crystal	symmetry	system	method	remark	specific surface energy [J/m²]	expt.
AgAl3(010) slab	R-3m	8.7-Å-thick slab	DFT (r2SCAN)	doubtful: it includes the strain energy of another functional's geometry	1.0	-
CoPtNi(010) slab	Imm2	7.2-Å-thick slab	PET-OMat-S (machine-learned potential)	-	2.3	-
InAlPAs(11-20) slab	P3m1	10.3-Å-thick slab	DFT (PBE)	-	0.4	-
L10 NiPd(110) slab	-	7.5-Å-thick slab	DFT (r2SCAN)	doubtful: it includes the strain energy of another functional's geometry	1.9	-
NbMo5(010) slab	Cmmm	6.7-Å-thick slab	DFT-LDA	-	3.4	-
beta-cuprous mercuric iodide(101) slab	I-42m	5.6-Å-thick slab	SevenNet-0 (machine-learned potential)	-	0.1	-
GaAl4P5(100) slab	I-4m2	3.9-Å-thick slab	DFT (r2SCAN)	doubtful: it includes the strain energy of another functional's geometry	0.8	-
FeB-type TiSi	Pnma	(100) surface, 12.9 Å film	PET-OMat-S (machine-learned potential)	-	2.3	-
rocksalt holmium monosulfide(110) slab	-	3.9-Å-thick slab	revPBE	doubtful: it includes the strain energy of another functional's geometry	0.2	-
Ta3Nb2(001) slab	C2/m	15.4-Å-thick slab	DFT (PBEsol)	doubtful: it includes the strain energy of another functional's geometry	2.7	-
TaNb2N3	Amm2	(010) surface, 4.4 Å film	DFT (r2SCAN)	-	3.3	-
2H-copper(I) gallium oxide(10-10) slab	-	7.6-Å-thick slab	DFT (PBEsol)	doubtful: it includes the strain energy of another functional's geometry	1.0	-
gallium(III) arsenide (GaAs)	-	(110) face, 14.2-Å-thick slab	DFT (PBE)	-	0.6	surface energy 0.76 J/m² ((110) face, fracture surface energy)
RbYS2(11-20) slab	R-3m	8.2-Å-thick slab	DFT (r2SCAN)	-	0.7	-
SnGeO4(100) slab	I-4m2	7.8-Å-thick slab	MACE-MPA-0 (machine-learned potential)	-	0.8	-
θ-Al2Cu(101) slab	-	5.7-Å-thick slab	DFT (PBE)	-	1.1	-